DFT results

formula; symmetry; method; result
Sc3GaAl2; P4/mmm; r²SCAN; "first-neighbor distance r(Sc–Ga) 2.89 Å; first-neighbor distance r(Sc–Al) 2.91 Å"
Ti3Pd3Pt2; Pmmm; r²SCAN; "first-neighbor distance r(Ti–Pd) 2.71 Å; Pd–Pd nearest-neighbor distance 2.74 Å; first-neighbor distance r(Ti–Pt) 2.75 Å"
CoPaI6; P-31m; r2SCAN+U+rVV10; "first-neighbor distance r(Co–I) 2.85 Å; first-neighbor distance r(Pa–I) 2.94 Å"
ZrTi6Sn4; R-3m; r²SCAN; "Ti–Ti nearest-neighbor distance 2.79 Å; first-neighbor distance r(Ti–Sn) 2.85 Å; first-neighbor distance r(Zr–Sn) 2.85 Å"
NaOsBr6; C2/c; r2SCAN+rVV10; "first-neighbor distance r(Os–Br) 2.44 Å; first-neighbor distance r(Na–Br) 3.01 Å"
TiWMn; Cmcm; r²SCAN; "first-neighbor distance r(Ti–Mn) 2.56 Å; first-neighbor distance r(W–Mn) 2.59 Å"
Ta2Co2Al; P4/mbm; r²SCAN; "first-neighbor distance r(Ta–Co) 2.48 Å; first-neighbor distance r(Co–Al) 2.69 Å"
SrMg2Zn2In2; R-3m; r²SCAN; "first-neighbor distance r(Zn–In) 2.67 Å; first-neighbor distance r(Mg–Zn) 3.01 Å; first-neighbor distance r(Sr–In) 3.53 Å"
K4Ac3PaSe8; R-3m; r2SCAN+rVV10; "first-neighbor distance r(Pa–Se) 2.98 Å; first-neighbor distance r(Ac–Se) 3.10 Å; first-neighbor distance r(K–Se) 3.31 Å"
NaLiPdO2; Imm2; r²SCAN; "first-neighbor distance r(Li–O) 2.01 Å; first-neighbor distance r(Pd–O) 2.02 Å; first-neighbor distance r(Na–O) 2.19 Å"
PdRhO4; Fdd2; r²SCAN; "first-neighbor distance r(Rh–O) 1.94 Å; first-neighbor distance r(Pd–O) 1.99 Å"
Ta4SiP; P4/mcc; r²SCAN; "P–P nearest-neighbor distance 2.56 Å; Si–Si nearest-neighbor distance 2.56 Å; first-neighbor distance r(Ta–P) 2.57 Å"
Sr3Ca3Ag4; Amm2; r²SCAN; "Ag–Ag nearest-neighbor distance 2.86 Å; first-neighbor distance r(Ca–Ag) 3.23 Å; first-neighbor distance r(Sr–Ag) 3.36 Å"
Ca4SiP; I41/amd; r²SCAN; "first-neighbor distance r(Ca–P) 3.02 Å; first-neighbor distance r(Ca–Si) 3.02 Å"
LaAu3Si; I4mm; r²SCAN; "first-neighbor distance r(Au–Si) 2.38 Å; first-neighbor distance r(La–Au) 3.33 Å"
Sc6C3S2; C2/m; r²SCAN; "first-neighbor distance r(Sc–C) 2.26 Å; first-neighbor distance r(Sc–S) 2.62 Å"
Y6PtAs2Te3; C2/m; r2SCAN+rVV10; "first-neighbor distance r(Y–Pt) 2.80 Å; first-neighbor distance r(Y–As) 2.85 Å; first-neighbor distance r(Y–Te) 3.10 Å"
Zn4GaSn; F-43m; r²SCAN; "Zn–Zn nearest-neighbor distance 2.63 Å; first-neighbor distance r(Zn–Ga) 3.10 Å; first-neighbor distance r(Zn–Sn) 3.10 Å"
K3IrCl7; Cm; r2SCAN+rVV10; "first-neighbor distance r(Ir–Cl) 2.30 Å; first-neighbor distance r(K–Cl) 3.05 Å"
Ba3Al11; Immm; r²SCAN; "Al–Al nearest-neighbor distance 2.71 Å; first-neighbor distance r(Ba–Al) 3.37 Å"
Ca8Mg2Pt; C2/m; r²SCAN; "first-neighbor distance r(Ca–Pt) 2.84 Å; first-neighbor distance r(Ca–Mg) 3.39 Å"
Gd6TeO12; R-3; r²SCAN; "first-neighbor distance r(Te–O) 1.95 Å; first-neighbor distance r(Gd–O) 2.23 Å"
K3Mg2AsO6; C2/m; r²SCAN; "first-neighbor distance r(As–O) 1.89 Å; first-neighbor distance r(Mg–O) 2.13 Å; first-neighbor distance r(K–O) 2.60 Å"
Rb3MgH5; I4/mcm; r²SCAN; "first-neighbor distance r(Mg–H) 1.84 Å; first-neighbor distance r(Rb–H) 2.87 Å"